- TiSn2S3Se3, 2D form, uniaxial strain εxx = +0.5%, x ∥ shortest lattice vector: WC E_strained − E_unstrained 0.093 meV/atom, σ2D (uniaxial, tensile positive) 0.264 N/m